Calculated properties

PET-MAD-S 1.6 (machine-learned potential) predicts that the neutral C vacancy (next to 1 Al and 3 V) in VAlC$_{2}$ (space group #156) (32-atom host supercell, chemical potentials taken from the elemental phases) has a defect formation energy of 0.06 eV.
DFT-r2SCAN gives neutral H in an interstitial position in SnPbSc$_{2}$O$_{6}$ (space group #146) (30-atom host supercell, chemical potentials taken from the elemental phases) (remark: doubtful: it includes the strain energy of another functional's geometry) a defect formation energy of 1.48 eV.
DFT-PBE predicts that a neutral Si antisite on the Ge site (site 8 of 11) in Ge$_{11}$Si (space group #156) (supercell size: 48 atoms, chemical potential limit: Si-rich) has a defect formation energy of 0.10 eV.
DFT-PBE gives a neutral Ta vacancy in Li2TaNbO6 (space group R3) (40-atom cell, from the pure elements) a defect formation energy of 17.29 eV.
PET-OMat-S (machine-learned potential) predicts that a neutral Si antisite on the C site (site 4 of 5) in SnSi$_{4}$C$_{5}$ (space group #156) (40-atom host supercell, chemical potentials taken from the elemental phases) has a defect formation energy of 3.35 eV.
DFT (LDA) gives a neutral S antisite on the Ge site in SnGeS$_{3}$Se (space group #12) (24-atom host supercell, chemical potentials taken from the elemental phases) a defect formation energy of 1.40 eV.
DFT-r2SCAN gives a neutral Cu vacancy (site 1 of 2) in Mg3CdCu8 (space group P-4m2) (24-atom cell, from the pure elements) a defect formation energy of 1.07 eV.
DFT-r2SCAN predicts that neutral Cu in an interstitial position in In$_{7}$PAs$_{6}$ (space group #146) (28-atom host supercell, chemical potentials taken from the elemental phases) (remark: doubtful: the cell, or its vacuum, may be too small for this result) has a defect formation energy of 1.87 eV.
vdW-DF-C09 gives the neutral Se vacancy in β-InSe (space group #194) (biaxially strained by +1.5% in the (0001) plane, supercell of 32 atoms, indium-rich) (remark: doubtful: it includes the strain energy of another functional's geometry) a defect formation energy of 1.50 eV.
DFT (LDA) gives the neutral Te vacancy in a sheet of HfTe$_{2}$ (supercell size: 36 atoms, chemical potential limit: Te-rich) (remark: doubtful: it includes the strain energy of another functional's geometry) a defect formation energy of 2.52 eV.
vdW-DF-cx predicts that the neutral As vacancy in AlCaAs (space group #156) (27-atom host supercell, chemical potentials taken from the elemental phases) (remark: doubtful: it includes the strain energy of another functional's geometry) has a defect formation energy of 2.36 eV.
DFT-PBEsol gives the neutral Zn vacancy in LaZnKH$_{6}$ (space group #156) (54-atom host supercell, chemical potentials taken from the elemental phases) a defect formation energy of 3.39 eV.
DFT-r2SCAN gives a neutral Al vacancy (site 7 of 8) in Ti3MoAl8 (space group Imm2) (24-atom cell, from the pure elements) (remark: doubtful: it includes the strain energy of another functional's geometry) a defect formation energy of 1.72 eV.
DFT-PBEsol gives a neutral Ga antisite on the P site (site 1 of 4) in Ga$_{5}$In$_{2}$P$_{7}$ (space group #44) (28-atom host supercell, chemical potentials taken from the elemental phases) a defect formation energy of 2.08 eV.
PET-MAD-S 1.6 (machine-learned potential) predicts that a neutral Li-on-Ge antisite in LiB4Ge (space group Pmmm) (24-atom cell, from the pure elements) has a defect formation energy of -2.09 eV.
DFT-PBEsol predicts that neutral O in an interstitial position in AlZnMg$_{14}$ (space group #38) (32-atom host supercell, chemical potentials taken from the elemental phases) (remark: doubtful: it includes the strain energy of another functional's geometry) has a defect formation energy of -4.40 eV.